Computed values

Calculations on gaseous ScF2 with PBE0-D3(BJ) yield a Sc-F bond length (central atom to ligand) of 1.822 Å, a partial charge on the central Sc from IAO population analysis of 1.07 e and a q_Bader(Sc), central atom of 1.49 e.
With ωB97X-D3(BJ), we obtain for gaseous ScF⁺ (doublet, cation of: scandium monofluoride) a Sc–F distance of 1.790 Å.